First-principles data

Calculations on a substitutional Hg impurity at the Cd site in tetragonal Cd1 Cu2 O4 in I41/a (1 of 4 replaced) with r²SCAN+SOC yield a ΔE_sub of 2.18 eV.
With r2SCAN meta-GGA, we obtain for a substitutional Co impurity at the Fe site (next to 1 B, 4 Fe, 1 Nb and 4 Ta) in orthorhombic ordered Ta0.5Nb0.5FeB in Amm2 (1 of 10 replaced) a ΔE_sub of -0.14 eV.
Calculations on a substitutional Cd impurity at the Ag site (14-fold site) in tetragonal Ag3 Ca2 Sc1 in P4/mmm (1 of 12 replaced) with GGA-PBEsol yield a ΔE_sub of 0.00 eV.
Calculations on Cd substituting for Zn (5-fold site) in SrRh2Zn2 in Fmmm (1 in 12) with GGA-PBEsol yield a ΔE_sub of 0.59 eV.
Calculations on a substitutional Tl impurity at the Ga site in rhombohedral Al1 Ga2 La4 in R-3m (1 of 8 replaced) with HSE06 hybrid DFT yield a ΔE_sub of 0.22 eV.
With r²SCAN+D3(BJ)-ATM, we obtain for a substitutional As impurity at the Se site (next to 3 Cd and 1 Zn) in trigonal Cd2 Se3 Zn1 in P31m (1 of 18 replaced) a ΔE_sub of 2.24 eV.
Calculations on a substitutional Pb impurity at the Mg site (4-fold site) in β′-Mg9Si5 (1 of 18 replaced) with GGA-PBEsol yield a ΔE_sub of 1.30 eV.
Calculations on a substitutional Br impurity at the Cl site in cubic Cl6 Nb1 Rb2 in Fm-3m (1 of 24 replaced) with r2SCAN meta-GGA yield a ΔE_sub of 0.45 eV.